A sheet of ScGeBiTe4 was studied in evGW0@r²SCAN (remark: doubtful: the step to a band edge, which was taken from another method's bands, may not hold here), where its calculated band gap equals 1.5 eV.